First-principles data

Crystal; Space group; Method; Result
cubic Rb₂LiYF₆; Fm3̄m, No. 225; r2SCAN+SOC; "valence spin splitting 0.00 meV; valence spin splitting coefficient α 0.00 eV Å; conduction spin splitting 0.00 meV; conduction spin splitting coefficient α 0.00 eV Å"
triclinic C₂₄H₂₀N₆O₂; P1̄, No. 2; r2SCAN+rVV10; hole mass (at 17° from [101]) 39 m_e
rhombohedral Mg₈Ag₆Zn; R3̄, No. 148; r2SCAN meta-GGA; "width of hyperbolic range 0.00 eV; mean interband ε2 from 800 to 2500 nm 24"
monoclinic SrMg₉Pd₃; C2/m, No. 12; r2SCAN meta-GGA; "states at the Fermi level per eV per atom of its element (Sr 4d) 1.12; states at the Fermi level per eV per atom of its element (Pd 4d) 0.12"
orthorhombic Nd₂NCl₂F; Ibam, No. 72; r2SCAN meta-GGA; "mean Bader charge (Nd) 2.08 e; mean Bader charge (N) -1.70 e; mean Bader charge (Cl) -0.81 e; mean Bader charge (F) -0.85 e"
triclinic C₁₁H₁₂N₂OS; P1̄, No. 2; r2SCAN+rVV10; bulk modulus 13 GPa
ZrNb2Ru; Immm; r2SCAN meta-GGA; "plasma frequency 5.66 eV; rms Fermi velocity 6.58 ×10⁵ m/s; resistivity times mean free path 10.6 ×10⁻¹⁶ Ω m²; lowest plasma frequency 4.40 eV; highest plasma frequency 6.34 eV; resistivity times mean free path along best axis 8.74 ×10⁻¹⁶ Ω m²"
Sr2Mg3Cu2; C2/m; r2SCAN meta-GGA; "nearest neighbours (Mg–Cu) 2.76 Å; nearest neighbours (Sr–Cu) 3.17 Å"
monoclinic AcScGeO₅; C2/c, No. 15; r2SCAN meta-GGA; distance to the next valence band 0.03 eV
Sc5Pd4Sn; P4/mmm; r2SCAN meta-GGA; "shear modulus 34.8 GPa; Young's modulus 94.2 GPa; Poisson ratio 0.35; density 6.78 g/cm³; hydrostatic bulk modulus 107 GPa; universal anisotropy index 0.05"
orthorhombic Mg₃Ni₆Si₅; Pmmn, No. 59; r2SCAN meta-GGA; "electrons per atom (filled shells, Ni 3d) 9.0; band centre from the Fermi level (filled shells, Ni 3d) -2.51 eV; electrons per atom (filled shells, Si 3p) 3.4; band centre from the Fermi level (filled shells, Si 3p) -4.22 eV"
monoclinic AgHg(SO₄)₂; C2/m, No. 12; r2SCAN meta-GGA; "mean Bader charge (Ag) 1.16 e; mean Bader charge (Hg) 1.31 e; mean Bader charge (S) 4.04 e; mean Bader charge (O) -1.32 e"
rhombohedral LiMoO₂; R3̄m, No. 166; r2SCAN+U; bulk modulus 101 GPa
tetragonal Pt₈Si; I4/mmm, No. 139; r2SCAN meta-GGA; states at the Fermi level 1.06 per eV per atom
rhombohedral Er₂Zn₁₇; R3̄m, No. 166; r2SCAN meta-GGA; states at the Fermi level 0.21 per eV per atom
Y4Ru2In5; P2/m; r2SCAN meta-GGA; "interband ε2 (3 eV) 11; interband ε2 (5 eV) 6.8"